r2SCAN+rVV10 run on rock-salt PbTe (Fm-3m), (100) surface finished: E_surf = 0.36 J/m^2
DFT (r2SCAN) run on lead indium sulfide PbIn₂S₄ (Pnma, orthorhombic), (301)-oriented surface finished: E_surf = 0.44 J/m^2
DFT (r2SCAN) run on Mg2W3O8 (P63mc), (10-13) surface (remark: may be polar) finished: E_surf = 1.55 J/m^2
DFT (r2SCAN) run on lutetium bismuth oxide LuBi₃O₆ (P31c, trigonal), (202̄1)-oriented surface (remark: perhaps lowered by a distortion) finished: E_surf = 0.24 J/m^2
DFT (r2SCAN) run on KHg (P-1), (100) surface finished: E_surf = 0.18 J/m^2
DFT (r2SCAN) run on AgCu2Sc3Se6 (P31m), (10-10) surface finished: E_surf = 0.55 J/m^2
DFT (r2SCAN) run on lutetium tantalum phosphide LuTaP₂ (P6₃/mmc, hexagonal), (101̄0)-oriented surface finished: E_surf = 1.40 J/m^2
DFT (r2SCAN) run on lanthanum dititanate pyrochlore(111) slab (remark: may be polar) finished: E_surf = 1.14 J/m^2
DFT (r2SCAN) run on PaAu₂Sn intermetallic (I4/mmm, tetragonal), (101)-oriented surface finished: E_surf = 0.99 J/m^2
DFT (r2SCAN) run on niobium digermanide(101̄1) slab (P6₂22, hexagonal) finished: E_surf = 1.47 J/m^2
r2SCAN+rVV10 run on S1 Te8(111) slab (C2, monoclinic) finished: E_surf = 0.32 J/m^2
DFT (r2SCAN) run on protactinium iron antimonide PaFeSb (F4̄3m, cubic), (110)-oriented surface finished: E_surf = 0.82 J/m^2
r2SCAN+rVV10 run on F7 P1 Si1(111) slab (P2₁3, cubic) finished: E_surf = 0.11 J/m^2
r2SCAN+rVV10 run on manganese niobium telluride MnNbTe (F4̄3m, cubic), (110)-oriented surface, non-spin-polarized finished: E_surf = 2.05 J/m^2
DFT (r2SCAN) run on Co₈Sn intermetallic (I4/mmm, tetragonal), (211)-oriented surface finished: E_surf = 1.97 J/m^2
DFT (r2SCAN) run on yttrium magnesium boride YMgB₄ (Cmmm, orthorhombic), (201)-oriented surface finished: E_surf = 2.06 J/m^2
DFT (r2SCAN) run on L21 MgNi₂Sn(110) slab, non-spin-polarized finished: E_surf = 1.13 J/m^2
DFT (r2SCAN) run on zirconium nickel aluminum nitride Zr₃Ni₂AlN (Fd3̄m, cubic), (100)-oriented surface, non-spin-polarized finished: E_surf = 2.27 J/m^2
r2SCAN+rVV10 run on titanium tungsten oxide TiWO₄ (P2₁/c, monoclinic), (100)-oriented surface finished: E_surf = 1.60 J/m^2
DFT (r2SCAN) run on iron beryllium arsenide Fe₂BeAs₂ (P2₁/m, monoclinic), (102̄)-oriented surface finished: E_surf = 0.82 J/m^2
r2SCAN+rVV10 run on silver zinc indium telluride AgZn₂InTe₄ (I4̄2m, tetragonal), (101)-oriented surface finished: E_surf = 0.48 J/m^2
DFT (r2SCAN) run on Al2 N1 Si1 Zr3(211) slab (Fd3̄m, cubic) finished: E_surf = 1.65 J/m^2
DFT (r2SCAN) run on sodium iron sulfide NaFeS₂ (I4̄2d, tetragonal), (001)-oriented surface (remark: perhaps lowered by a distortion) finished: E_surf = 0.73 J/m^2
DFT (r2SCAN) run on NaBiSe2 (R-3m), (10-17) surface finished: E_surf = 0.34 J/m^2
DFT (r2SCAN) run on Li1 N4 Ti1 V1 Zn1(101) slab (Pc, monoclinic) finished: E_surf = 1.49 J/m^2
DFT (r2SCAN) run on SrAl3 (Cmcm), (100) surface finished: E_surf = 0.85 J/m^2
r2SCAN+rVV10 run on lead selenide Pb₂Se₁₁ (P1, triclinic), (001)-oriented surface finished: E_surf = 0.15 J/m^2
DFT (r2SCAN) run on antiperovskite Ca₃SnO(211) slab (Pm3̄m, cubic) finished: E_surf = 0.99 J/m^2
DFT (r2SCAN) run on Ga1 In1 Mg3 Sb8 Sn3(120) slab (P4̄, tetragonal) finished: E_surf = 0.63 J/m^2
DFT (r2SCAN) run on mercury vanadium oxide HgVO₃ (P1̄, triclinic), (101)-oriented surface finished: E_surf = 0.36 J/m^2
DFT (r2SCAN) run on Ga1 Sb1 Si1(113) slab (P4₁2₁2, tetragonal) finished: E_surf = 0.74 J/m^2
DFT (r2SCAN) run on Ba1 La1 O13 Si3 Y3(0001) slab (P6₃, hexagonal) finished: E_surf = 0.73 J/m^2